Computed values

Calculations on Zn3WN4 in Pmn21 (-3.6% biaxial strain in the (100) plane, other dimensions held) with PET-OMat-S (machine-learned potential) yield a ΔE vs. the undeformed cell of 34.26 meV per atom and a mean biaxial stress (tension positive) of -13.00 GPa. Calculations on TiSnS4 in P3m1 (-2% biaxial strain in the (0001) plane) with MACE-MPA-0+D3(BJ) (machine-learned potential) yield a ΔE vs. the undeformed cell of 9.488 meV per atom and a mean biaxial stress (tension positive) of -3.868 GPa. With rigid-ion Morse (force field), we obtain for ZrO₂ in P4₂/nmc ((001) biaxial strain, ε∥ = +3.6%, ε⊥ = 0) (remark: doubtful) a ΔE vs. the undeformed cell of 63.62 meV per atom and a mean biaxial stress (tension positive) of 23.58 GPa. With vdW-DF-cx, we obtain for a two-dimensional structure of ordered Hf₀.₅Ti₀.₅S₂ (biaxial strain ε∥ = +3%) a ΔE vs. the undeformed cell of 19.62 meV per atom and a mean normal membrane stress (tension positive) of 2.787 N/m. With GFN1-xTB (tight binding), we obtain for InGa₅N₆ in P31m ((101̄0) biaxial strain, ε = -2%) a ΔE vs. the undeformed cell of 6.355 meV per atom and a mean biaxial stress (tension positive) of -3.848 GPa. Calculations on TiHfCN in P4/mmm ((001) biaxial strain, ε = +1.5%) with MACE-MPA-0 (machine-learned potential) yield a ΔE vs. the undeformed cell of 9.827 meV per atom and a mean biaxial stress (tension positive) of 9.197 GPa. With PET-OMat-S (machine-learned potential), we obtain for Li₂TaNbO₆ in R3̄ ((0001) biaxial strain, ε = +2%) a ΔE vs. the undeformed cell of 5.911 meV per atom and a mean biaxial stress (tension positive) of 4.319 GPa. Calculations on Co₃Ge₂Se₂ in R3̄m (-2.4% [0001] uniaxial strain) with PET-OMat-S (machine-learned potential) yield a ΔE vs. the undeformed cell of 3.462 meV per atom and a tension-positive uniaxial stress of -3.369 GPa. Calculations on FeCoNi2 in R-3m (-0.5% biaxial strain in the (0001) plane) with SevenNet-l3i5 (machine-learned potential) yield a ΔE vs. the undeformed cell of 0.541 meV per atom and a mean biaxial stress (tension positive) of -1.613 GPa. With PET-OMAD-S (machine-learned potential), we obtain for hexagonal NbB₂ ((0001) biaxial strain, ε = +1.2%) a ΔE vs. the undeformed cell of 4.230 meV per atom and a mean biaxial stress (tension positive) of 7.116 GPa. With MACE-MPA-0 (machine-learned potential), we obtain for ordered Ga₀.₇₅Al₀.₂₅Sb in Cm ((001) biaxial strain, ε = +2.4%) a ΔE vs. the undeformed cell of 8.627 meV per atom and a mean biaxial stress (tension positive) of 1.900 GPa. With WC, we obtain for In₂ScAlN₄ in Cm (+2% [100] uniaxial strain) a ΔE vs. the undeformed cell of 2.734 meV per atom and a tension-positive uniaxial stress of 3.129 GPa.